Simulation summary

According to revPBE, GeSi11 (space group P-4m2, no. 115) ((001) in-plane biaxial strain of +2.4%) (remark: doubtful: the gap is so narrow that the bands may be inverted) has an orientationally averaged effective hole mass (harmonic average) of 0.191 m₀.
According to PBE+SOC, rock-salt ZrN (space group Fm-3m) has an electronic density of states near the Fermi level (within about 0.2 eV) of 0.325 states/eV per atom and a Fermi-surface average of v_F of 10.30 10⁵ m/s.
According to DFT (LDA), YIn3N4 (space group Pm-3m, no. 221) has a volume of 12.7 A^3/atom.
At the PBE+D3(BJ) level, Nb3SnS8 (space group R3m, no. 160) shows a volume of 19.5 A^3/atom.
At the GW (G0W0@PBE) level, wurtzite ZnO (space group P6_3mc, no. 186) shows a calculated band gap of 1.87 eV. Experiment gives ZnO (P63mc) a band gap of 3.35 eV (wurtzite, 300 K, direct).
At the DFT (PBE) level, Ti5HfCN5 (space group Cm, no. 8) (uniaxial strain ε = -0.5% along [100]) shows a volume of 10.1 A^3/atom.
According to mBJ, LaY5Ta2O14 (space group C2/m, no. 12) has a calculated band gap of 4.62 eV.
At the DFT (PBEsol) level, CsTe2O6 (space group R-3m, no. 166) shows an E_form of -1.25 eV atom⁻¹.
At the DFT (LDA) level, cubic CaTiO3 (space group Pm-3m, no. 221) shows a lowest optical phonon frequency at Γ (imaginary shown as negative) of -140.5 1/cm.
According to mBJ, SrBiCuO3 (space group Cmcm, no. 63) (remark: doubtful) has an electron band mass of 1.29 m₀.
According to DFT (r2SCAN), CrB-type ZrNi has a first-shell Ni bond distance (max.) of 2.788 angstrom.
At the PET-OMat-S (machine-learned potential) level, Ba2Mn2As2O (space group P6_3/mmc, no. 194) (remark: not the ground state) shows a volume of 25.6 A^3/atom.
According to MACE-MPA-0 (machine-learned potential), monteponite (CdO) has an E_form of -1.16 eV atom⁻¹. When CdO (Fm-3m) is measured, the formation enthalpy is -61.7 kcal/mol (monteponite, 298 K).
At the PBE+U level, Cu2Cr3GaO8 (space group R-3m, no. 166) shows a volume of 10.8 A^3/atom.
At the DFT (PBEsol) level, orthorhombic PbCl2 ((010) in-plane biaxial strain of +1.5%) shows an orientationally averaged effective hole mass (harmonic average) of 5.155 m₀, a total energy per atom referenced to zero strain of 0.757 meV/atom and a mean biaxial stress (tension positive) of 0.495 GPa.
According to PBE+D3(BJ), NaLiS2 (space group P3m1) (-1.5% biaxial strain in the (0001) plane) has an orientationally averaged effective hole mass (harmonic average) of 1.418 m₀.
According to DFT (PBE), ZnSiO3 (space group Ibam, no. 72) (uniaxial strain ε = +2.4% along [001]) has an orientationally averaged effective hole mass (harmonic average) of 1.592 m₀, a total energy per atom referenced to zero strain of 4.436 meV/atom and a uniaxial stress σ (positive in tension) of 4.180 GPa.
According to DFT (r2SCAN), CaHgBiF (space group P4/nmm, no. 129) (constrained to the CaCdBiF lattice) has a calculated band gap of 0.00 eV.
According to DFT (PBE), YBiO4 (space group I4_1/amd, no. 141) has an E_form of -1.86 eV atom⁻¹.
According to DFT (PBE), zircon-type ScPO4 (space group I4_1/amd, no. 141) ((001) in-plane biaxial strain of -1%) has a static dielectric constant ε_0 of 12.1.
According to mBJ, GaIn4N5 (space group R3m, no. 160) has an orientationally averaged effective hole mass (harmonic average) of 0.262 m₀.
According to SevenNet-0+D3(BJ) (machine-learned potential), Sb2Te3 (space group R-3m, no. 166) ((0001) in-plane biaxial strain of +2%) has a lowest optical phonon frequency at Γ (imaginary shown as negative) of 44.96 1/cm.
According to PET-OMat-S+D3(BJ) (machine-learned potential), Al2SeS (space group R3m, no. 160) has a C44 of 10.19 GPa.
According to PBEsol+U, Mn2AlTaO6 (space group Fm-3m, no. 225) (constrained to the Mg2AlTaO6 lattice) has a magnetic moment per atom of 1.00 μB/atom.